Simulation summary

compound	space group	case	method	magnetization M [μ_B/atom]
LiCrGe2O6	C2/c	(001) surface, 5.1 Å film	PBEsol	0.3